Q: What does MACE-MPA-0 (machine-learned potential) give for Ta2YLaO8 in C2, monoclinic (under biaxial strain of +1% in the (001) plane)?
A: The strain energy Es is 1.504 meV per atom and the half-trace of the in-plane stress tensor (compression negative) is 1.722 GPa.

Q: What does PET-OMAD-S (machine-learned potential) give for Nb7Ni6 in R-3m (+2% uniaxial strain along [1-100])?
A: The strain energy Es is 3.086 meV per atom and the uniaxial normal stress (compression negative) is 3.537 GPa.

Task: estimate the r2SCAN result for zircon lutetium orthovanadate (under biaxial strain of +1.5% in the (001) plane).
Answer: strain energy Es 4.025 meV per atom and half-trace of the in-plane stress tensor (compression negative) 3.805 GPa

Task: estimate the SevenNet-l3i5 (machine-learned potential) result for Zn2Be2MgS5 in R3m, rhombohedral (under biaxial strain of -1% in the (10-10) plane).
Answer: strain energy Es 1.586 meV per atom and half-trace of the in-plane stress tensor (compression negative) -1.390 GPa

Q: What does PET-OMAD-S (machine-learned potential) give for zinc-blende CdSe in F-43m (+0.75% uniaxial strain along [111])?
A: The strain energy Es is 0.288 meV per atom and the uniaxial normal stress (compression negative) is 0.431 GPa.

Task: estimate the MACE-MPA-0 (machine-learned potential) result for RhPd3La4 in P-1, triclinic (under biaxial strain of -1% in the (001) plane).
Answer: strain energy Es 1.119 meV per atom and half-trace of the in-plane stress tensor (compression negative) -0.694 GPa

Task: estimate the r2SCAN result for PdSn4 in Ccce (+3% uniaxial strain along [100]) (remark: doubtful).
Answer: strain energy Es 5.417 meV per atom

Q: What does r²SCAN+D3(BJ) give for Sn2TiZr2Se10 in P3m1, trigonal (-2.4% [1-100] uniaxial strain, lateral dimensions fixed)?
A: The strain energy Es is 5.808 meV per atom and the uniaxial normal stress (compression negative) is -3.031 GPa.

Q: What does SevenNet-0 (machine-learned potential) give for Ni2Pt3Co2 in I4mm, tetragonal (+1.2% uniaxial strain parallel to [110])?
A: The strain energy Es is 0.617 meV per atom and the uniaxial normal stress (compression negative) is 1.300 GPa.

Task: estimate the PET-OMat-S (machine-learned potential) result for Ni5Pt7 in Pmm2, orthorhombic ((010) in-plane biaxial strain of +2%, no out-of-plane cell relaxation).
Answer: strain energy Es 15.51 meV per atom and half-trace of the in-plane stress tensor (compression negative) 8.586 GPa

Task: estimate the PBEsol result for A15 niobium-tin in Pm-3n, cubic (under biaxial strain of +1% in the (001) plane) (remark: doubtful).
Answer: strain energy Es -0.344 meV per atom

Q: What does PET-OMat-S (machine-learned potential) give for Pt2Si3 in P6_3/mmc, hexagonal (+1% uniaxial strain parallel to [11-20])?
A: The strain energy Es is 0.565 meV per atom and the uniaxial normal stress (compression negative) is 1.070 GPa.

Q: What does EAM (force field) give for 3C-silver (under biaxial strain of +0.75% in the (110) plane)?
A: The strain energy Es is 1.048 meV per atom and the half-trace of the in-plane stress tensor (compression negative) is 1.299 GPa.

Q: What does GFN1-xTB (tight binding) give for Pb7Se3Te4 in R-3m, rhombohedral (-1.6% uniaxial strain parallel to [0001])?
A: The strain energy Es is 1.010 meV per atom and the uniaxial normal stress (compression negative) is -0.711 GPa.

Task: estimate the rVV10 result for PbIn4Ge3Te4 in Pm, monoclinic ((001) in-plane biaxial strain of +2.25%, no out-of-plane cell relaxation).
Answer: strain energy Es 7.983 meV per atom and half-trace of the in-plane stress tensor (compression negative) 1.563 GPa

Task: estimate the MACE-MPA-0 (machine-learned potential) result for 15R-zinc sulfide (+0.75% shear, axes [1-100] and [11-20]).
Answer: strain energy Es 0.107 meV per atom and shear stress σs 0.222 GPa